DFT results

A C atom (bonded to H, 2 C and Co; one of 6 alike) of intact adsorbed CoCp2 on bare, unpassivated (110) RuAl (1.00 nm⁻² coverage) was studied in r2SCAN+rVV10 (remark: partly dissociated, with a bond stretched by over 18%; at best metastable, as a reacted form is lower), where its bond length C-H equals 1.08 Å, its bond length C-C equals 1.42 Å, its bond length C-Co equals 1.97 Å and its height above the adsorbate-free surface's top heavy atom equals 3.7 Å.

A C atom (in C6H17HfN2; bonded to 2 H, N and C; one of 2 alike) of the adsorbed product of the step O-Hf(NEtMe)3* + H2 → O-HfH(NEtMe)2* + HNEtMe (earlier: Hf(NEtMe)4 binds at O-H and loses NEtMe as HNEtMe) on α-cristobalite SiO₂(101) surface with 4.9 single silanol groups per nm² (0.61 nm⁻² coverage) was studied in r2SCAN+rVV10 (remark: the product may have lower forms), where its bond length C-H equals 1.10 Å, its bond length C-N equals 1.46 Å, its bond length C-C equals 1.52 Å and its height above the adsorbate-free surface's top heavy atom equals 2.0 Å.

Within r2SCAN+rVV10, a C atom (bonded to 3 H and O) of intact adsorbed MeOH on clean (0001) surface of ruthenium (0.99 nm⁻² coverage) is found to have a bond length C-H of 1.09 Å, a bond length C-O of 1.44 Å and a height above the adsorbate-free surface's top heavy atom of 3.1 Å.

A C atom (in CHO2, which has no bond to the surface; bonded to H and 2 O) of reacted HCOOH (split into CHO2 (with no bond to the surface) and H (on N)) on AlN(0001) with three NH₂ and one NH₃ per four outermost Al atoms, one on each (1.00 nm⁻² coverage) was studied in r2SCAN+rVV10 (remark: the slab has an unscreened polarization field; other products may be lower), where its bond length C-H equals 1.11 Å, its shortest bond length C-O equals 1.24 Å, its longest bond length C-O equals 1.27 Å and its height above the adsorbate-free surface's top heavy atom equals 2.8 Å.

Within r2SCAN+rVV10, a C atom (in C2H11AlHfN3; bonded to 3 H and Al; C-Al 2.00 Å) of the adsorbed product of the step Hf-N-H* + AlMe3 → Hf-N-AlMe2* + CH4 (earlier: HfCl4 binds at N-H and loses Cl as HCl, then NH3 replaces the grafted group's Cl with NH2, releasing HCl (three times)) on Si₃N₄(0001) (β phase, NH₂: 6.0 nm⁻², NH: 6.0 nm⁻²) (0.67 nm⁻² coverage) (remark: the product may have lower forms) is found to have a bond length C-H of 1.10 Å and a height above the adsorbate-free surface's top heavy atom of 2.8 Å.

Within r2SCAN+rVV10, a C atom (in CH3; bonded to 3 H, and to Si of the surface) of reacted AlMe2Cl (split into CH3AlCl (on Co and Si) and CH3 (on Si)) on bare CoSi2(111), ending in a Si-Co-Si trilayer (coverage 0.91 per nm²) (remark: other products may be lower) is found to have a bond length C-H of 1.09 Å, a bond length C-Si (to the surface) of 1.89 Å and a height above the adsorbate-free surface's top heavy atom of 1.9 Å.

A C atom (bonded to 3 H and Si; one of 3 alike) of intact adsorbed SiMe3Cl on Ir(111)-(2×2) with 0.25 ML of O in fcc sites (0.98 nm⁻² coverage) was studied in r2SCAN+rVV10 (remark: at best metastable, as a reacted form is lower), where its bond length C-H equals 1.09 Å, its bond length C-Si equals 1.85 Å and its height above the adsorbate-free surface's top heavy atom equals 2.8 Å.

Within r2SCAN+rVV10, a C atom (in C5H7O2; bonded to 3 H and C; one of 2 alike) of reacted acetylacetone (enol) (split into C5H7O2 (on Ga) and H (on N)) on bare GaN(10-10) (coverage 1.01 per nm²) (remark: other products may be lower) is found to have a bond length C-H of 1.09 Å, a bond length C-C of 1.50 Å and a height above the adsorbate-free surface's top heavy atom of 3.1 Å.

Within r2SCAN+rVV10, a C atom (bonded to H, O and 2 C) of intact adsorbed iPrOH on half-monolayer (2×1) phase of O in triply coordinated sites on Mo(110) (0.89 nm⁻² coverage) is found to have a bond length C-H of 1.09 Å, a bond length C-O of 1.49 Å, a bond length C-C of 1.51 Å and a height above the adsorbate-free surface's top heavy atom of 2.1 Å.

Within r2SCAN+rVV10, a C atom (bonded to 2 H, C and In; one of 2 alike) of intact adsorbed InEt3 on bare a-InGaZnO₄ (0.86 nm⁻² coverage) (remark: one small patch, and a learned potential made the glass; at best metastable, as a reacted form is lower) is found to have a bond length C-H of 1.09 Å, a bond length C-C of 1.53 Å, a bond length C-In of 2.18 Å and a height above the adsorbate-free surface's top heavy atom of 2.9 Å.

Within r2SCAN+rVV10, a C atom (in C4H12NSi; bonded to 3 H and C; one of 3 alike) of the adsorbed product of the step O-H* + SiH2(NHtBu)2 → O-SiH2(NHtBu)* + tBuNH2 on hydroxylated α-Al₂O₃ (0001) facet with bridge-bonded OH at a surface concentration of 15.3/nm² (0.73 nm⁻² coverage) (remark: the product may have lower forms) is found to have a bond length C-H of 1.09 Å, a bond length C-C of 1.53 Å and a height above the adsorbate-free surface's top heavy atom of 4.8 Å.

A C atom (bonded to H, 2 C and Ru; one of 3 alike) of intact adsorbed (2,4-dimethylpentadienyl)(ethylcyclopentadienyl)ruthenium on clean (110) surface of tungsten (0.88 nm⁻² coverage) was studied in r2SCAN+rVV10 (remark: partly dissociated, with a bond stretched by over 18%), where its bond length C-H equals 1.08 Å, its shortest bond length C-C equals 1.42 Å, its longest bond length C-C equals 1.44 Å, its bond length C-Ru equals 2.11 Å and its height above the adsorbate-free surface's top heavy atom equals 3.7 Å.